wurtzite GaN, Beᵢ-Fe_Ga pair, charge +1, Cs symmetry by HSE06 at r2SCAN's lattice => ⟨d(Be–N)⟩ over 2 N neighbors of the defect Be 1.648 Å